Simulation summary

the first intermediate in the aqueous cleavage of the Si-N bond of SiF3-NHSi(OH)3 (a cluster model of silicon nitride) by HF2⁻, 3 further explicit waters, etchant at 1 mol/L, associative path; at this point: adduct by B3LYP-D4/C-PCM => silicon–nitrogen separation along the bond to the leaving group 1.719 Å
amorphous InGaZnO4, H atom (of a hydroxyl; nearest O at 0.972 and 2.23 Å; its O has Zn at 1.99 Å (which has 4 O), Zn at 2.00 Å (4 O), In at 2.32 Å (4 O)) at interstitial H (charge -1; as a hydroxyl; nearest metals Zn at 2.3 Å, Zn at 2.5 Å, Zn at 2.6 Å, In at 2.7 Å and Ga at 3.3 Å) by r²SCAN (remark: such values missed their lab check, which had only other elements; a learned potential made the glass; it may ionize in a larger cell; metals trap two of the electrons, and in HSE06 such forms are almost never as stable as charge +1) => C_Q(²H) 0.284 MHz, EFG asymmetry parameter η 0.03
θ-Al2O3 in C2/m, #12, oxygen–aluminum divacancy (VO–VAl), charge -2, spin 1/2, on the Al site with 4 O at a mean 1.77 Å and the O site with 3 Al at a mean 1.83 Å, about Cs symmetry, nucleus: Al with 6 O at 1.81 to 2.08 Å, part of the defect, 7.49 Å from the atom with the most spin by PBEsol on HSE06 geometries (remark: the isotropic part lacks core polarization) => isotropic ²⁷Al HFCC 0.83 MHz, axial hyperfine coupling constant b of ²⁷Al with A∥ = a + 2b 0.05 MHz
the gas-phase reaction [Ga(OSiMe3)3]2 → 2 Ga(OSiMe3)3 by ωB97M-V//PBE0-D3(BJ) (remark: not checked against measurements) => enthalpy change of dissociation at 298 K 245.9 kJ mol⁻¹, Gibbs free energy of reaction at 298 K and 1 bar 174 kJ mol⁻¹, Gibbs free energy of reaction at 500 K and 1 bar 123 kJ mol⁻¹, Gibbs free energy of reaction at 700 K and 1 bar 74 kJ mol⁻¹
surface reaction C2H4_ads → CH2CH_ads + H_ads on Rh(111) with 6.0 × 10¹⁴ cm⁻² of preadsorbed CH3C, surface cell area 1.01 nm² by r2SCAN+rVV10//rev-vdW-DF2 (remark: the same calculation in rev-vdW-DF2 missed its lab check on clean surfaces' barriers; the slab's lower magnetic state isn't used) => intrinsic activation energy of the surface step, from the adsorbed reactant 0.59 eV, E_a,rev (from separately adsorbed products) 0.74 eV, TS energy shift, covered minus clean surface, gas-referenced 0.48 eV
orthorhombic CaPtGe in Pnma, #62, geometry optimized at the r²SCAN level, axis convention b < a < c by r2SCAN + spin-orbit coupling => average Fermi velocity 5.52 ×10⁵ m/s
gas-phase reaction Sb(NMe2)3 + H2O → Sb(NMe2)2(OH) + HNMe2 by r2SCAN-D4//PBE0-D3(BJ) (remark: not checked against measurements; the barrier from the reactants' complex may be much higher) => one-step activation enthalpy at 298 K relative to the separated reactants 5.4 kJ mol⁻¹
pristine ruthenium (0001) substrate, surface Ru atom (bonded to H and 9 Ru, and to Si of the adsorbate; 0.1 Å above the adsorbate-free surface's top heavy atom) beside reacted SiHCl3 (split into Cl2Si (on Ru), H (on Ru) and Cl (on Ru)), surface coverage 0.99 nm⁻² by r2SCAN on r2SCAN+rVV10 geometries (remark: other products may be lower) => ground-state q_Bader(Ru) -0.22 e, Bader charge of Ru with the core hole (hole charge included) -0.50 e
zircon-type ZrSiO4, interstitial H atom (H_{i}), ground-state structure at each charge state q by DD-r2SCAN (remark: not checked against measurements) => charge-state transition level (+1/-1) referenced to the VBM 5.49 eV, pressure coefficient of ε(+1/-1) − E_V 3 meV/GPa, rate of change with pressure of E_C − E_T for the (+1/-1) level 24 meV/GPa
amorphous Si3N4 with 4.3 NH2 and 4.3 NH per nm², reaction [C11H19O2]* + Mo(CO)6 → [C11H19O2]Mo(CO)5* + CO at a full inhibitor layer of 2,2,6,6-tetramethyl-3,5-heptanedione (enol) (bound by Hthd + NH2* → C11H19O2* + NH3; 1.7 per nm²), less one molecule per cell,, 1.16 nm² cell by HSE06-D3(BJ)//r2SCAN+rVV10 (remark: not checked against measurements; its edge-sharing tetrahedra may be unusually reactive; one patch of a glass that a learned potential made; the reference layer relaxed to a lower form; the slab has a lower form) => apparent barrier (transition state vs. separated reactants) 1.04 eV, energy barrier with respect to the adsorbed state 1.79 eV, reaction energy to the adsorbed products, relative to the separated reactants 0.36 eV, overall energy change of reaction from isolated reactants to isolated products 0.71 eV
gas-phase reaction GeCl2(py) → GeCl2 + pyridine, py: pyridine by PBE0-D3(BJ) => interatomic distance from germanium to the nitrogen atom of the leaving ligand in the reactant 2.157 Å, summed Wiberg-Mayer bond order to the departing ligand 0.49, relaxed force constant of the breaking bond 84 N/m, q_Bader(LG), reactant (LG = leaving group) 0.14 e, electronic bond dissociation energy without fragment relaxation 113 kJ mol⁻¹
*Mo(NH2)(CO) → *Mo(NH2) + *CO on β-Mo2N(001) (Mo/N-terminated) by rev-vdW-DF2 => r(Mo···C) of the scissile bond in the transition structure 3.54 Å, imaginary frequency of the transition state (magnitude, rigid slab) 61 1/cm, Bader charge on the adsorbate in the transition state (net) -0.71 e, ΔZPE‡ (forward) -0.01 eV
gas-phase dissociative electron attachment e⁻ + Nb(NtBu)H3 → Nb(NtBu)H2 + H⁻ by ωB97M-V//ωB97X-D3(BJ) (remark: not checked against measurements) => thermochemical threshold E_th(0 K) 2.26 eV
diamond cubic Si in Fd-3m, interstitial Fe next to interstitial H, net spin 2 μB at charge +1 and 3 μB at charge 0, in a metastable form at charge 0 by r²SCAN => mass-weighted structural difference ΔQ = (Σ m_i ΔR_i²)^½ between charge states +1 and 0 2.27 amu^½ Å, maximum atomic displacement between charge states +1 and 0 0.71 Å
amorphous phase of In-Ga-Zn-O with 2:1:3 cation stoichiometry, O atom (neighbours Zn at 2.05 Å (which has 5 O), Zn at 2.08 Å (4 O), In at 2.16 Å (5 O), In at 2.16 Å (5 O); 3.47 Å from the defect) at an O vacancy (charge +1; the missing O was bonded to 2 In and 2 Zn; nearest metals In at 1.8 Å, Zn at 1.8 Å, Zn at 2.4 Å, In at 2.4 Å and Zn at 3.7 Å) by HSE06 on r2SCAN geometries (remark: not checked against measurements; a learned potential made the glass; it may ionize in a larger cell; this form is never the stable one in HSE06) => contact hyperfine parameter for O-17 -44.6 MHz, smallest-magnitude principal value of the ¹⁷O hyperfine tensor -34.4 MHz, intermediate-magnitude principal value of the ¹⁷O hyperfine tensor -34.6 MHz, principal value of A(¹⁷O) with the largest magnitude -64.7 MHz
alpha-Ga2O3 in R-3c, #167, gallium monovacancy (V_Ga), q = -3, defect density 1×10²⁰ cm⁻³, without phonon-carrier scattering by PBEsol (partly with r2SCAN force constants) + T-matrix and Boltzmann transport (remark: the same calculation in r2SCAN missed its lab check on dopants that give free carriers; the defect's scattering is probably a little low; the change in the bonds probably reaches beyond the atoms calculated; a lower structure may have been missed; this charge state may not be the stable one) => phonon thermal conductivity normal to the c-axis at 300 K 12.3 W m⁻¹ K⁻¹, κ_ph(300 K) along c 12.6 W m⁻¹ K⁻¹
interstitially incorporated Cu in amorphous Al2SiO5, charge state +2, E_F at midgap, averaged over the lowest-energy site of each cell by PBEsol on r2SCAN geometries (remark: not checked against measurements; a learned potential made the glass) => E_sol vs. bulk Cu 2.96 eV, solution energy relative to a free copper atom -1.11 eV
3C-SiC, Be substituting for C (BeC), charge state 0, 2 unpaired spins, defect concentration 1e20 cm⁻³ by HSE06 (partly with r2SCAN force constants) + T-matrix and Boltzmann transport (remark: the same calculation in r2SCAN missed its lab check; leaves out scattering by the defect's spin or reorientation; may not be converged in the phonon mesh; from a small supercell, whose images affect the defect strongly) => lattice thermal conductivity at 300 K with defect scattering from the mass difference only 537 W m⁻¹ K⁻¹, LTC at 300 K with the defect modelled solely by changes in interatomic force constants 176 W m⁻¹ K⁻¹
amorphous phase of In-Ga-Zn-O with 4:2:3 cation stoichiometry, O atom (bonded to 2 In and 2 Zn at 1.93 to 2.20 Å), defect-free, melt-quenched sample 6 by r²SCAN (remark: such values missed their lab check; a learned potential made the glass) => ¹⁷O quadrupolar coupling constant C_Q -1.21 MHz, EFG asymmetry parameter η 0.85
a-SiCN:H (21 at.% H, Si46N32C26H28), one HCl molecule by transition-state theory on rev-vdW-DF2 on r2SCAN+rVV10 geometries (remark: not checked against measurements; the glass is a bond-switching model; for the intact gas, which may also react with the glass; may be too low, as a cell with no path isn't counted; uncertain by an order of magnitude or more; a real film may be far more permeable) => log10 of the permeability in mol/(m s Pa) (dilute gas, 200 °C, median from one cell) -25.3, log10 of the permeability in mol/(m s Pa) (dilute gas, 400 °C, median from one cell) -22.2
La_Hf at the 180° domain wall on (100) in polar orthorhombic HfO2 (space group Pca2_1), defect at (0.5, 0, 0.5) of the nonpolar prototype cell, charge state -1, one per 51 Å² of a wall that preserves the tetragonal pattern and polar-layer registry and moves with each O staying in its cation tetrahedron by LDA on r2SCAN+rVV10 geometries (remark: not checked against measurements; the fixed cell favours places midway through a step; depends on the cell's width; uncorrected for its images' field, which can attract the wall) => energy barrier for the domain wall to step through the defect in the easier direction 0.030 eV, energy barrier for the domain wall to step through the defect in the harder direction 0.032 eV, overall migration barrier of the domain wall past the defect in the easier direction 0.397 eV, E_a for domain-wall motion past the defect (overall, hard direction) 0.399 eV
aqueous half-reaction [TiO(OH)3]⁻ + H2O + H⁺ + e⁻ ⇌ [Ti(OH)4(H2O)]⁻ by LC-ωPBE-D3(BJ)/SMD//B3LYP-D4 with no outer waters (remark: the same calculation in ωB97M-V/SMD missed its lab check; the method's mean absolute error on like measurements is 0.44 V) => standard potential E° vs. SHE -0.77 V
InAs (F-43m) with O replacing 1.56% of the As atoms (2.8×10²⁰ cm⁻³), non-SOC calculation, ordered array of charge-neutral dopants, undoped r2SCAN+rVV10 cell parameters by LAK on r2SCAN geometries (remark: not checked against measurements; its carriers are neither clearly free nor bound; the conduction band edge is ill-defined) => doping-induced shift of the lowest level of the split conduction band edge -0.442 eV, lowest-sublevel spectral weight of the split conduction band minimum (CBM) 57 %, shift with doping of the next-to-lowest level of the split conduction band minimum (CBM) 0.431 eV, spectral weight of the second-lowest CBM-derived level 40 %
α-quartz SiO2 in P3221, #154, N substituting for O (NO), ground-state structure at each charge state q by HSE (remark: the supercell may bias an open shell's anisotropy; not checked against measurements) => strain derivative of the formation energy in charge state 0 under tensile biaxial strain in the (001) plane -11 meV/%, rate of change of the formation energy with uniaxial-stress tensile strain along [100], q = 0, lowest value over orientations -13 meV/%, highest slope of formation energy vs. tensile strain among defect orientations, uniaxial stress along [100], charge 0 4 meV/%
OH-terminated wz-CoO(0001), 5.7 bridge-bonded OH per nm², a model for cobalt's native oxide, reaction C6H6N* + H2 → aniline + H* at a full inhibitor layer of aniline (bound by aniline + OH* → C6H6N* + H2O; 3.6 per nm²), lateral cell area 1.40 nm², under 10 Pa of gas by transition-state theory on optB88-vdW//r2SCAN+rVV10 (remark: r2SCAN+rVV10 missed its lab check on layers' densities and losses; includes a rearrangement of the surface; the reference surface relaxed to a lower form; the surface rearranged as it relaxed; this method nearly closes the oxide's gap) => lg(r_net / s⁻¹) per site, competing pathways excluded, T = 150 °C -3.2, lg(r_net / s⁻¹) per site, competing pathways excluded, T = 250 °C -1.6, lg(r_net / s⁻¹) per site, competing pathways excluded, T = 350 °C -0.9, lg(r_net / s⁻¹) per site, competing pathways excluded, T = 450 °C -0.4
brookite TiO2 with 4 Al for Ti and 4 Sb for Ti in 8 formula units, lowest arrangement found, stress-free, space group Pca21 by HSE06 on r2SCAN+rVV10 geometries (remark: not checked against measurements; the brookite cell's phonons weren't tested) => calculated VBM–CBM gap 4.3 eV
substitutional nitrogen impurity (N_O) in an amorphous oxide of In and Zn in the atomic ratio 1:5, at the oxygen site with four zinc nearest neighbours at 1.94, 1.96, 1.96 and 2.03 Å prior to defect formation by HISS (remark: a learned potential made the glass; not checked against measurements, and a related check on crystals missed; a single hole may be bound too weakly; one site in one model) => charge-state transition level (+1/0) under the CBM 1.21 eV, charge-state transition level (0/-1) under the CBM 1.28 eV, charge-state transition level (+1/0) referenced to the VBM 1.87 eV, charge-state transition level (0/-1) referenced to the VBM 1.80 eV
zinc blende BP in F-43m, #216, Sb substituting for B (SbB), defect charge +1, spin moment 1 μ_B, phonon-electron scattering not included by r2SCAN + T-matrix and Boltzmann transport (remark: this method missed its lab check on dopants that give free carriers; leaves out scattering by the defect's spin or reorientation) => lattice thermal conductivity κ_L (300 K, 1e17 defects/cm³) 467 W m⁻¹ K⁻¹, 300 K lattice thermal conductivity at a defect density of 1E18 cm-3 439 W m⁻¹ K⁻¹, phonon contribution to the thermal conductivity at 300 K with 1 × 10¹⁹ defects per cm³ 328 W m⁻¹ K⁻¹, k_ph (300 K, defect conc. 1e20 cm⁻³) 131 W m⁻¹ K⁻¹
Cu_n (n = 6) on O-precovered W(110) (½ ML O in threefold hollows, 2×1 periodicity), unreacted with the surface by RPBE (remark: the same calculation in r2SCAN+rVV10 missed its lab check; a larger cell may hold a lower, longer shape; rests on an intact structure that is metastable against reacting with the surface) => energy of the heaped or upright form less the flat-lying form -0.45 eV
pristine platinum (111) surface, one impact of a neutral 14.3 eV Xe atom, incident angle 45° (0° = normal), undeflected path 1.08 Å from one Pt and 1.87 Å from a second, both in the top layer, sample at 0 K, depths referenced to the topmost host atom, negative outward by r2SCAN molecular dynamics (remark: one trajectory, not a mean) => projectile depth after 90.7 fs -1.60 Å, projectile depth after 94.8 fs -1.56 Å, projectile depth after 133.6 fs -1.94 Å, projectile depth after 173.5 fs -2.67 Å, projectile depth after 232.6 fs -3.80 Å, projectile depth after 272.2 fs -4.56 Å
gaseous Ga(NCO)3, name: tris(isocyanato)gallium by binary-encounter-Bethe (BEB) theory on Hartree-Fock orbitals with an ωB97M-V threshold (remark: not checked against measurements) => maximum total ionisation cross section by electron impact 13.8 Å², electron energy E_max at peak ionization cross section 98 eV
formation of [Hf(C6H6O7)(H2O)5]²⁺ from [Hf(OH)2(H2O)6]²⁺ and C6H8O7 with release of 3 H2O in aqueous solution, ligand, in any protonation state: citrate by ωB97M-V/SMD//B3LYP-D4 with 12 explicit outer waters (remark: not checked against measurements, and ωB97M-V/SMD's mean absolute error on binding constants is 1.8 log units) => log10 equilibrium constant (25 °C) 11.5, standard reaction free energy ΔG° at 25 °C -65.7 kJ mol⁻¹